Calculated properties

YAu2Zn2Ga2 in R-3m / r2SCAN / wavelength (dip in reflectance): 500 nm / reflectance (dip in reflectance): 47 %
La3PtAl3Ge2 in P-62m / r2SCAN / wavelength (dip in reflectance): 440 nm / reflectance (dip in reflectance): 51 %